Q: What does optB88-vdW//rev-vdW-DF2 give for the elementary step CH3C(C)C(CH2)CH2* + O* → CH3C(C)C(CH)CH2* + OH* on Ru(10-15) (remark: not checked against measurements)?
A: The reaction energy (each species adsorbed separately) is 0.80 eV.

Task: estimate the r²SCAN+rVV10 result for the reaction SiMe3(OMe) → C4H11OSi* + H* (by C-H scission, with the H going to the surface's N; SiMe3(OMe) = methoxytrimethylsilane) on clean (100)-oriented TiN surface (in-plane cell area 1.16 nm²) (remark: not checked against measurements).
Answer: reaction energy (from the separated reactants to the adsorbed products) -0.27 eV

Task: estimate the r²SCAN+rVV10//rev-vdW-DF2 result for the reaction CH2OH* → CH2* + OH* on Ni(111) (remark: not checked against measurements).
Answer: reaction energy (each species adsorbed separately) -0.96 eV

Task: estimate the optB88-vdW//rev-vdW-DF2 result for the reaction MoH2(Cp)* → MoH(Cp)* + H* on Mo/N-terminated β-Mo2N(001) (remark: this method puts whole depositions too far uphill).
Answer: reaction energy (each species adsorbed separately) 0.23 eV

Task: estimate the optB88-vdW//r²SCAN+rVV10 result for the reaction N-H* + Ru(C6H6)(chd) → N-Ru(chd)(C6H6·H)* (Ru(C6H6)(chd) = (benzene)(1,3-cyclohexadiene)ruthenium) on amorphous Si3N4, surface groups: 4.3 NH2/nm² + 4.3 NH/nm² (in-plane cell area 1.16 nm²) (remark: not checked against measurements; its edge-sharing tetrahedra may be unusually reactive; one patch of a glass that a learned potential made; the slab has a lower form).
Answer: reaction energy (from the separated reactants to the adsorbed products, with the surface annealed) 0.29 eV

Task: estimate the rev-vdW-DF2//r²SCAN+rVV10 result for the reaction Cl* + SiH3Cl → H* + SiH2Cl2 on Cl-terminated Si(100)-(2×1), one Cl per surface dimer atom (in-plane cell area 1.18 nm²) (remark: not checked against measurements).
Answer: reaction energy (from the separated reactants to the adsorbed products) -0.33 eV, reaction energy (from the separated reactants to the separated products) -0.07 eV and desorption energy of the gaseous product 0.26 eV

Task: estimate the rev-vdW-DF2 result for the reaction Ir(EtCp)(cod)* → Ir(cyclo[C(CHCH3)CHCHCHCH])(cod)* + H* on Al/Ir-terminated IrAl(110) (cod: 1,5-cyclooctadiene) (remark: this method puts whole depositions too far uphill).
Answer: reaction energy (each species adsorbed separately) -1.44 eV

Q: What does rev-vdW-DF2//r²SCAN+rVV10 give for the reaction HfCp2Cl2 → C10H9Cl2Hf* + H* (by C-H scission; HfCp2Cl2 = dichlorobis(cyclopentadienyl)hafnium) on clean (111) surface of copper (in-plane cell area 0.88 nm²) (remark: not checked against measurements)?
A: The reaction energy (from the separated reactants to the adsorbed products) is -0.19 eV.

Task: estimate the ωB97M-V//r²SCAN+rVV10 with a CCSD(T) cluster correction result for the reaction O-SiH(NMe2)2* → O-SiH(NMeCH2)* + HNMe2 (hydrogen transfer between ligands; following O-H* + SiH(NMe2)3 → O-SiH(NMe2)2* + HNMe2; the grafted Si is bonded to one O of the surface) on alpha-cristobalite SiO2 (101) surface, single silanol coverage 4.9 /nm² (in-plane supercell area 1.63 nm²) (remark: not checked against measurements; other bonds change too).
Answer: reaction energy (to the separated products) 2.69 eV, reaction energy (to the adsorbed products, before desorption) 1.49 eV and desorption energy of the gaseous product 1.21 eV

Task: estimate the rev-vdW-DF2//r²SCAN+rVV10 result for the reaction [C2H5O]* + Mo(cht)(CO)3 → [C2H5O]Mo(cht)(CO)2* + CO (Mo(cht)(CO)3 = tricarbonyl(cycloheptatriene)molybdenum) at a full inhibitor layer of ethanol (bound by EtOH + OH* → C2H5O* + H2O; 5.4 per nm²), less one molecule per cell, on non-crystalline Al2O3 with 7.2 surface OH groups per square nanometer (in-plane cell area 1.11 nm²) (remark: not checked against measurements; one patch of a glass that a learned potential made; the slab has a lower form).
Answer: reaction energy (from the separated reactants to the adsorbed products) 0.50 eV and reaction energy (from the separated reactants to the separated products) 0.51 eV

Q: What does rev-vdW-DF2 give for SiCl2F2(ads) → SiCl2F(ads) + F(ads) on Si-terminated CoSi2(111) (remark: not checked against measurements)?
A: The reaction energy (each species adsorbed separately) is -0.51 eV.

Q: What does RPBE//rev-vdW-DF2 give for AlHCl2(a) → AlHCl(a) + Cl(a) on the W(110) facet (remark: this method puts whole depositions too far uphill)?
A: The reaction energy (each species adsorbed separately) is -0.36 eV.

Q: What does optB88-vdW//rev-vdW-DF2 give for the reaction C2* → 2 C* on Si-terminated ZrSi2(021) (axes c < a < b) (remark: not checked against measurements)?
A: The reaction energy (each species adsorbed separately) is -0.55 eV.

Q: What does r²SCAN+rVV10//rev-vdW-DF2 give for the elementary step MoOCl3* + H* → MoOCl2* + HCl* on Mo(110) (remark: this method puts whole depositions too far uphill)?
A: The reaction energy (each species adsorbed separately) is 2.39 eV.

Task: estimate the RPBE//r²SCAN+rVV10 result for the reaction MoO2Cl* → MoO2* + Cl* (further dissociation; following MoO2Cl2 → MoO2Cl* + Cl*; the grafted Mo is bonded to four Co of the surface) on uncovered Co(0001) surface (in-plane supercell area 0.84 nm²) (remark: not checked against measurements).
Answer: reaction energy 0.76 eV

Task: estimate the r²SCAN+rVV10//rev-vdW-DF2 result for bond cleavage in SiH3Cl* giving SiH2Cl* + H* on Si-terminated C54-TiSi2(111) after preadsorption of 10.3 Cl atoms nm⁻² (slab cell with a surface area of 1.36 nm²) (remark: not checked against measurements; the surface itself rearranges; the layer rearranges into a lower form than its reference; an adsorbed state may be short-lived; the layer has a lower arrangement that the search missed; may include a further rebuilding of the surface).
Answer: reaction energy (each species adsorbed separately) -0.32 eV